DFT results

rhombohedral Rb<sub>4</sub>SeTe [#166]
functional: vdW-DF3-opt1
shear modulus (VRH average): 5.88 GPa
E<sub>Hill</sub>: 15.59 GPa
elastic constant C<sub>11</sub>: 22.26 GPa
elastic constant C<sub>12</sub>: 11.11 GPa
elastic constant C<sub>13</sub>: 11.37 GPa

rock-salt CsBr [#225]
functional: LDA
shear modulus (VRH average): 6.48 GPa
E<sub>Hill</sub>: 17.23 GPa
total energy with respect to the CsCl structure type: 34.28 meV/atom
ν<sub>H</sub>: 0.328
longitudinal sound velocity v<sub>l</sub> (polycrystalline): 2.490 km/s
measured: CsBr (CsCl structure, Pm-3m): Poisson's ratio = 0.266 (293 K, Hill average of single-crystal constants, ultrasonic pulse); CsBr (CsCl type, Pm-3m): longitudinal speed of sound = 2.478 km/s (single crystal, 298 K, Hill average of single-crystal constants, ultrasonic pulse); CsBr (Pm-3m): shear modulus = 8.8 GPa, Young's modulus = 22.2 GPa (polycrystal, 300 K, Hill average computed from single-crystal elastic constants)

monoclinic Zn<sub>2</sub>HgCdTe<sub>3</sub>Se [#8]
functional: PET-OMat-S (machine-learned potential)
shear modulus (VRH average): 17.00 GPa
E<sub>Hill</sub>: 44.65 GPa
ω<sub>max</sub>(Γ) of the simulation cell: 181.3 1/cm
CdHgZn<sub>2</sub>Te<sub>4</sub>–CdHgZn<sub>2</sub>Se<sub>4</sub> mixing energy (Cm endmembers as reference): 6.215 meV/atom
ν<sub>H</sub>: 0.313
longitudinal sound velocity v<sub>l</sub> (polycrystalline): 3.234 km/s

tetragonal Cs<sub>2</sub>SeF<sub>4</sub>Cl<sub>2</sub> [#87]
functional: PBEsol
remark: doubtful: the result may have an error that comes from the set-up or the analysis
shear modulus (VRH average): 3.86 GPa
E<sub>Hill</sub>: 8.04 GPa
elastic constant C<sub>11</sub>: 12.93 GPa
elastic constant C<sub>12</sub>: -1.44 GPa
elastic constant C<sub>13</sub>: -0.98 GPa
elastic constant C<sub>33</sub>: 7.93 GPa

ZnTl2Se4 [I-4]
functional: PET-OMAD-S (machine-learned potential)
shear modulus (VRH average): 16.95 GPa
E<sub>Hill</sub>: 42.75 GPa
elastic constant C<sub>11</sub>: 39.86 GPa
elastic constant C<sub>12</sub>: 21.34 GPa
elastic constant C<sub>13</sub>: 24.88 GPa
elastic constant C<sub>33</sub>: 49.72 GPa

LiGaSe2 [P-4m2]
functional: PBEsol
shear modulus (VRH average): 17.00 GPa
E<sub>Hill</sub>: 44.87 GPa
elastic constant C<sub>11</sub>: 90.51 GPa
elastic constant C<sub>12</sub>: 13.10 GPa
elastic constant C<sub>13</sub>: 28.57 GPa

hexagonal calcium aluminum germanide Ca<sub>2</sub>Al<sub>3</sub>Ge [#187]
functional: SevenNet-0 (machine-learned potential)
remark: doubtful: it relaxed to a cell whose proportions differ from the given one's by over 8%
shear modulus (VRH average): 15.00 GPa
E<sub>Hill</sub>: 39.74 GPa
elastic constant C<sub>11</sub>: 83.10 GPa
elastic constant C<sub>12</sub>: 43.63 GPa
elastic constant C<sub>13</sub>: 32.12 GPa
elastic constant C<sub>33</sub>: 30.06 GPa

CuIn3P2Se2 [P-4m2]
functional: PBEsol
shear modulus (VRH average): 26.54 GPa
E<sub>Hill</sub>: 70.02 GPa
elastic constant C<sub>11</sub>: 108.0 GPa
elastic constant C<sub>12</sub>: 33.75 GPa
elastic constant C<sub>13</sub>: 53.16 GPa
elastic constant C<sub>33</sub>: 85.53 GPa

HfMo3C2N2 [P3m1]
functional: MACE-MPA-0 (machine-learned potential)
shear modulus (VRH average): 114.1 GPa
E<sub>Hill</sub>: 303.1 GPa
elastic constant C<sub>11</sub>: 425.8 GPa
elastic constant C<sub>12</sub>: 186.9 GPa
elastic constant C<sub>13</sub>: 225.8 GPa
elastic constant C<sub>33</sub>: 545.8 GPa

tetragonal lithium barium antimonide LiBaSb [#129]
functional: PET-MAD-S 1.6 (machine-learned potential)
shear modulus (VRH average): 20.81 GPa
E<sub>Hill</sub>: 51.05 GPa
elastic constant C<sub>11</sub>: 61.96 GPa
elastic constant C<sub>12</sub>: 15.00 GPa
elastic constant C<sub>13</sub>: 19.58 GPa
elastic constant C<sub>33</sub>: 48.61 GPa

monoclinic SnZnNa<sub>2</sub>SeS<sub>3</sub> [#8]
functional: PBEsol
shear modulus (VRH average): 7.24 GPa
E<sub>Hill</sub>: 20.35 GPa
ω<sub>max</sub>(Γ) of the simulation cell: 329.7 1/cm
Na<sub>2</sub>ZnSnS<sub>4</sub>–Na<sub>2</sub>ZnSnSe<sub>4</sub> mixing energy (I-42m endmembers as reference): 2.057 meV/atom
ν<sub>H</sub>: 0.405
longitudinal sound velocity v<sub>l</sub> (polycrystalline): 3.697 km/s

monoclinic RhBa<sub>4</sub>AsBrCl [#10]
functional: PBEsol
shear modulus (VRH average): 16.18 GPa
E<sub>Hill</sub>: 41.32 GPa
ω<sub>max</sub>(Γ) of the simulation cell: 153.1 1/cm
Ba<sub>4</sub>RhAsBr<sub>2</sub>–Ba<sub>4</sub>RhAsCl<sub>2</sub> mixing energy (P2/m endmembers as reference): -2.459 meV/atom
ν<sub>H</sub>: 0.277
longitudinal sound velocity v<sub>l</sub> (polycrystalline): 3.208 km/s

trigonal strontium magnesium gold germanide SrMgAu<sub>2</sub>Ge<sub>2</sub> [#164]
functional: PET-OMAD-S (machine-learned potential)
shear modulus (VRH average): 30.84 GPa
E<sub>Hill</sub>: 80.81 GPa
elastic constant C<sub>11</sub>: 150.3 GPa
elastic constant C<sub>12</sub>: 67.42 GPa
elastic constant C<sub>13</sub>: 40.07 GPa
elastic constant C<sub>33</sub>: 82.81 GPa

monoclinic sodium magnesium tin telluride Na<sub>2</sub>MgSnTe<sub>4</sub> [#10]
functional: PET-OMAD-S (machine-learned potential)
shear modulus (VRH average): 13.96 GPa
E<sub>Hill</sub>: 36.42 GPa
ν<sub>H</sub>: 0.304
longitudinal sound velocity v<sub>l</sub> (polycrystalline): 3.146 km/s
isotropic aggregate V<sub>S</sub>: 1.668 km/s
θ<sub>D</sub> from elastic constants: 180.8 K

TiVW [P4/nmm]
functional: MACE-MPA-0 (machine-learned potential)
shear modulus (VRH average): 44.56 GPa
E<sub>Hill</sub>: 122.7 GPa
elastic constant C<sub>11</sub>: 264.2 GPa
elastic constant C<sub>12</sub>: 104.3 GPa
elastic constant C<sub>13</sub>: 114.6 GPa
elastic constant C<sub>33</sub>: 301.3 GPa

rhombohedral barium mercury sulfide BaHgS<sub>2</sub> [#166]
functional: PET-OMat-S (machine-learned potential)
shear modulus (VRH average): 4.34 GPa
E<sub>Hill</sub>: 12.33 GPa
elastic constant C<sub>11</sub>: 30.56 GPa
elastic constant C<sub>12</sub>: 18.18 GPa
elastic constant C<sub>13</sub>: 21.23 GPa
elastic constant C<sub>33</sub>: 62.73 GPa

tetragonal barium gallium telluride BaGa<sub>2</sub>Te<sub>4</sub> [#125]
functional: LDA
shear modulus (VRH average): 15.15 GPa
E<sub>Hill</sub>: 38.49 GPa
elastic constant C<sub>11</sub>: 43.60 GPa
elastic constant C<sub>12</sub>: 17.65 GPa
elastic constant C<sub>13</sub>: 16.91 GPa
elastic constant C<sub>33</sub>: 63.93 GPa

tetragonal rubidium potassium oxide Rb<sub>3</sub>KO<sub>2</sub> [#115]
functional: PET-OMat-S (machine-learned potential)
shear modulus (VRH average): 11.76 GPa
E<sub>Hill</sub>: 30.70 GPa
elastic constant C<sub>11</sub>: 42.03 GPa
elastic constant C<sub>12</sub>: 29.85 GPa
elastic constant C<sub>13</sub>: 6.86 GPa
elastic constant C<sub>33</sub>: 65.47 GPa

monoclinic Si2STeSe2 [Cm, No. 8]
functional: PET-OMAD-S+D3(BJ) (machine-learned potential)
shear modulus (VRH average): 8.57 GPa
E<sub>Hill</sub>: 22.18 GPa
ω<sub>max</sub>(Γ) of the simulation cell: 526.4 1/cm
Si<sub>2</sub>SSe<sub>3</sub>–Si<sub>2</sub>STe<sub>3</sub> mixing energy (Cm endmembers as reference): 11.10 meV/atom
ν<sub>H</sub>: 0.295

Ca2PI [R3m]
functional: PET-OMAD-S (machine-learned potential)
shear modulus (VRH average): 13.38 GPa
E<sub>Hill</sub>: 35.36 GPa
elastic constant C<sub>11</sub>: 67.95 GPa
elastic constant C<sub>12</sub>: 19.93 GPa
elastic constant C<sub>13</sub>: 15.84 GPa
elastic constant C<sub>33</sub>: 59.76 GPa

cubic Sc<sub>3</sub>BSn [#221]
functional: r2SCAN
shear modulus (VRH average): 74.63 GPa
E<sub>Hill</sub>: 174.4 GPa
elastic constant C<sub>11</sub>: 206.3 GPa
elastic constant C<sub>12</sub>: 28.39 GPa
elastic constant C<sub>44</sub>: 66.36 GPa
ν<sub>H</sub>: 0.169

tetragonal lutetium tungsten oxide Lu<sub>2</sub>WO<sub>6</sub> [#121]
functional: PBEsol
shear modulus (VRH average): 47.24 GPa
E<sub>Hill</sub>: 127.6 GPa
elastic constant C<sub>11</sub>: 177.9 GPa
elastic constant C<sub>12</sub>: 127.4 GPa
elastic constant C<sub>13</sub>: 111.1 GPa

hexagonal Ta-Nb compound Ta<sub>4</sub>Nb<sub>3</sub> [#191]
functional: PET-OMAD-S (machine-learned potential)
shear modulus (VRH average): 44.07 GPa
E<sub>Hill</sub>: 121.8 GPa
elastic constant C<sub>11</sub>: 243.3 GPa
elastic constant C<sub>12</sub>: 147.6 GPa
elastic constant C<sub>13</sub>: 125.0 GPa
elastic constant C<sub>33</sub>: 267.6 GPa

monoclinic scandium aluminum nitride Sc<sub>2</sub>AlN<sub>3</sub> [#10]
functional: PBEsol
shear modulus (VRH average): 165.2 GPa
E<sub>Hill</sub>: 396.6 GPa
ν<sub>H</sub>: 0.200
longitudinal sound velocity v<sub>l</sub> (polycrystalline): 10.18 km/s
isotropic aggregate V<sub>S</sub>: 6.233 km/s